Crystal & Space group & System & Theory & Remark & Result \\
\hline
ordered PbS0.8Se0.2 & No. 12 & - & r²SCAN & - & shortest S nearest-neighbour distance 2.970 Å; largest S–ligand distance in the first coordination shell 3.032 Å \\
MoWS2Se2 & No. 8 & - & r²SCAN+D3(BJ) & - & shortest S nearest-neighbour distance 2.390 Å; largest S–ligand distance in the first coordination shell 2.415 Å \\
WNbS4 & No. 8 & - & r²SCAN+D3(BJ) & - & shortest S nearest-neighbour distance 2.404 Å; largest S–ligand distance in the first coordination shell 2.472 Å \\
In4TeSe2S & No. 8 & - & r²SCAN & - & shortest S nearest-neighbour distance 2.499 Å; largest S–ligand distance in the first coordination shell 2.499 Å \\
ordered Hg0.5Zn0.5S & No. 8 & - & r²SCAN & - & shortest S nearest-neighbour distance 2.344 Å; largest S–ligand distance in the first coordination shell 2.560 Å \\
ZnSiS3 & No. 9 & - & GGA-PBEsol & - & shortest S nearest-neighbour distance 2.048 Å; largest S–ligand distance in the first coordination shell 2.428 Å \\
W2SSe2Te & No. 8 & - & r²SCAN+D3(BJ) & - & shortest S nearest-neighbour distance 2.409 Å; largest S–ligand distance in the first coordination shell 2.422 Å \\
ordered GeS0.5Se0.5 & No. 6 & - & r²SCAN+rVV10 & - & shortest S nearest-neighbour distance 2.423 Å; largest S–ligand distance in the first coordination shell 2.454 Å \\
Sn4S2TeSe & No. 6 & - & rVV10 & - & shortest S nearest-neighbour distance 2.679 Å; largest S–ligand distance in the first coordination shell 2.728 Å \\
Cd3S2Te & C2/m & - & GGA-PBEsol & - & shortest S nearest-neighbour distance 2.630 Å; largest S–ligand distance in the first coordination shell 2.919 Å \\
ordered GeS0.5Te0.5 & No. 8 & - & r²SCAN & - & shortest S nearest-neighbour distance 2.437 Å; largest S–ligand distance in the first coordination shell 2.544 Å \\
NiPS3 (nickel phosphorus trisulfide) & No. 12 & - & PBE+D3(BJ) & not the ground state & shortest S nearest-neighbour distance 2.046 Å; largest S–ligand distance in the first coordination shell 2.050 Å \\
Cu2SnS3 (dicopper tin trisulfide) & No. 8 & - & r²SCAN & - & shortest S nearest-neighbour distance 2.244 Å; largest S–ligand distance in the first coordination shell 2.519 Å \\
Zn2HgCd3S6 & No. 8 & - & r²SCAN & - & shortest S nearest-neighbour distance 2.339 Å; largest S–ligand distance in the first coordination shell 2.589 Å \\
Pd2SeS3 & Pc & - & rev-vdW-DF2 & - & shortest S nearest-neighbour distance 2.099 Å; largest S–ligand distance in the first coordination shell 2.347 Å \\
TaVS5 & Pm & - & LDA & - & shortest S nearest-neighbour distance 2.190 Å; largest S–ligand distance in the first coordination shell 2.374 Å \\
BiS2 (bismuth disulfide) & No. 12 & - & GGA-PBEsol & - & shortest S nearest-neighbour distance 2.054 Å; largest S–ligand distance in the first coordination shell 2.817 Å \\
PbBaN2C2S2Cl2 & No. 6 & - & GGA-PBEsol & - & shortest S nearest-neighbour distance 1.623 Å; largest S–ligand distance in the first coordination shell 1.623 Å \\
ordered Sn0.5Ge0.5S & No. 8 & (001) plane strained biaxially by +0.75% & LDA & doubtful & shortest S nearest-neighbour distance 2.552 Å \\
Mo3WS4Se4 & No. 6 & - & rev-vdW-DF2 & - & shortest S nearest-neighbour distance 2.411 Å; largest S–ligand distance in the first coordination shell 2.424 Å \\
Pt2SSeTe2 & No. 6 & - & rev-vdW-DF2 & - & shortest S nearest-neighbour distance 2.488 Å; largest S–ligand distance in the first coordination shell 2.512 Å \\
ordered PbS0.9Se0.1 & No. 12 & - & r²SCAN & - & shortest S nearest-neighbour distance 2.954 Å; largest S–ligand distance in the first coordination shell 3.023 Å \\
MoReS4 & Pm & - & r²SCAN+D3(BJ) & - & shortest S nearest-neighbour distance 2.362 Å; largest S–ligand distance in the first coordination shell 2.449 Å \\
ordered PbS0.5Se0.5 & No. 25 & +1% [010] uniaxial strain, lateral dimensions fixed & GGA-PBE & doubtful & shortest S nearest-neighbour distance 2.911 Å; largest S–ligand distance in the first coordination shell 3.235 Å \\